First-principles data

alpha-Ga$_2$O$_3$ (space group R-3c), point defect As$_\text{O}$, BTE-RTA, T = 300 K, q = -1, n$_{def}$ = 1e20 cm⁻³, carrier-phonon scattering not included; PBEsol (partly with r2SCAN force constants) + T-matrix and Boltzmann transport (remark: the same calculation in r2SCAN missed its lab check on dopants that give free carriers; the defect's scattering is probably a little low); upper cutoff frequency for 50% of the cumulative phonon thermal conductivity 2.4 THz; cutoff phonon mean free path for 50% accumulation of κ$_{lat}$ 40 nm
β-Si$_3$N$_4$, point defect Zn$_\text{i}$, BTE-RTA, T = 300 K, q = +2, n$_{def}$ = 1e20 cm⁻³, carrier-phonon scattering not included; r2SCAN + T-matrix and Boltzmann transport (remark: this method missed its lab check on dopants that give free carriers; the defect's scattering is probably a little low; this method makes the pure crystal's conductivity far too high; rough, as an atom is too loosely held to be harmonic); upper cutoff frequency for 50% of the cumulative phonon thermal conductivity 4.9 THz; cutoff phonon mean free path for 50% accumulation of κ$_{lat}$ 160 nm